formula, symmetry, functional, calculated band gap [eV]
LuCuTe₂, P2₁/m, HSE, 1.1
NaAuS, Cmcm, HSE, 3.0